Simulation summary

Crystal	Space group	Theory	Result
Ti₃O₅	#1	r2SCAN+U	separation of the two highest valence bands in the VBM spin channel 0.17 eV
Cs₂WI₂Cl₄	#139	r2SCAN+U+rVV10	separation of the two highest valence bands in the VBM spin channel 0.00 eV
K3V2Cl7	I4/mmm	r2SCAN+U+rVV10	separation of the two highest valence bands in the VBM spin channel 0.00 eV
Cs₂NiRh₂Se₄	#69	r2SCAN+rVV10	separation of the two highest valence bands in the VBM spin channel 0.00 eV
C₁₀H₆Br₂Cl₄CuN₂	#15	r2SCAN+rVV10	separation of the two highest valence bands in the VBM spin channel 0.00 eV
Cs₅Tc₂N₆	#15	r2SCAN+rVV10	separation of the two highest valence bands in the VBM spin channel 0.00 eV
Ra2LuMoO6	Immm	r2SCAN+U	separation of the two highest valence bands in the VBM spin channel 1.81 eV
CdFeCl14	P1	r2SCAN+rVV10	separation of the two highest valence bands in the VBM spin channel 0.02 eV
α-Cu₃V₂O₈	-	r2SCAN meta-GGA	separation of the two highest valence bands in the VBM spin channel 0.25 eV
CaWSbO₆	#15	r2SCAN+U	separation of the two highest valence bands in the VBM spin channel 0.00 eV
CaPdScO₄	#15	r2SCAN meta-GGA	separation of the two highest valence bands in the VBM spin channel 0.45 eV
Ce₃Si₂S₈Br	#15	r2SCAN meta-GGA	separation of the two highest valence bands in the VBM spin channel 0.00 eV; absolute VBM↑–VBM↓ separation 0.03 eV
Na₂Ni₂NpSe₄	#2	r2SCAN meta-GGA	separation of the two highest valence bands in the VBM spin channel 0.00 eV
Sr₃Cr₂NbO₉	#164	r2SCAN+U	separation of the two highest valence bands in the VBM spin channel 0.03 eV
Ce₂OCl₃	#12	r2SCAN+U	separation of the two highest valence bands in the VBM spin channel 0.93 eV
K₂TcBr₅Cl	#107	r2SCAN+rVV10	separation of the two highest valence bands in the VBM spin channel 0.00 eV
AcCrRuO₆	#5	r2SCAN+U	separation of the two highest valence bands in the VBM spin channel 0.43 eV
Rb₂NaNpF₆	#2	r2SCAN meta-GGA	separation of the two highest valence bands in the VBM spin channel 0.18 eV
Sr₂YMn₂AlO₇	#46	r2SCAN+U	separation of the two highest valence bands in the VBM spin channel 0.00 eV
Rb₂NpI₂Br₄	#12	r2SCAN+rVV10	separation of the two highest valence bands in the VBM spin channel 0.13 eV
Rb₃NpS₄	#13	r2SCAN+rVV10	separation of the two highest valence bands in the VBM spin channel 0.00 eV
MnN4H8Cl2	C2/m	r2SCAN+rVV10	separation of the two highest valence bands in the VBM spin channel 0.43 eV
C₆H₈MnN₁₀O₂	#41	r2SCAN+rVV10	separation of the two highest valence bands in the VBM spin channel 0.14 eV
YVO₃	#185	r2SCAN+U	separation of the two highest valence bands in the VBM spin channel 0.01 eV